Computed values

Task: estimate the optB88-vdW//rev-vdW-DF2 result for CuI* decomposition into Cu* + I* on aluminum-terminated θ-CuAl2(001) with 6.8 CH3 per nm² already adsorbed (lateral cell area: 1.46 nm²) (remark: the same calculation in rev-vdW-DF2 missed its lab check on clean surfaces' barriers; the surface itself rearranges; the layer rearranges into a higher form than its reference, and a lower one may exist; an adsorbed atom has sunk below the surface; no saddle, as the path falls straight to the products).
Answer: E_max(proposed path) − E(separately adsorbed products) 0.20 eV

Q: What does HSE06 on r2SCAN geometries give for an O atom (bonded to 1 In, 1 Ga and 1 Zn; 3.47 Å from the defect) at an O vacancy holding one H (charge -1; as H on metal; the missing O was bonded to 1 Ga and 2 Zn; nearest metals Zn at 1.4 Å, Ga at 1.8 Å, Zn at 2.0 Å, Zn at 3.4 Å and In at 3.6 Å) in amorphous 1:1:4 indium-gallium-zinc oxide (remark: such values missed their lab check; a learned potential made the glass; it may ionize in a larger cell; metals trap two of the electrons, and in HSE06 such forms are almost never as stable as charge +1)?
A: The ¹⁷O NMR quadrupolar coupling parameter C_Q is -3.41 MHz.

Q: What does r2SCAN+rVV10 give for a top Sn atom (originally bonded to 6 F) carrying 1 OH (the surface has 1 F fewer) on SnF4(001) facet (A = 1.65 nm² per surface cell)?
A: The q_Bader(Sn) is 2.83 e, the total net charge on the ligands (Bader) is -0.62 e, the outward relaxation of the Sn atom is 0.09 Å, the shortest Sn–surface bond length is 2.03 Å and the CN of Sn to the surface (remaining bonds, excluding ligands) is 3.

Q: What does r2SCAN+rVV10 give for a shorted capacitor of wurtzite AlN (0001) between Pt(111) electrodes (8 cation planes thick, fcc Pt strained to fit the film, single domain, with 1/3 O added for each outermost cation at its top interface) (remark: not checked against measurements; an electrode reconstructed; an interface reacted; such voltages were far off in lab checks, mostly with the wrong sign)?
A: The V_bi at D = 0 (top electron barrier minus bottom) is -0.74 V.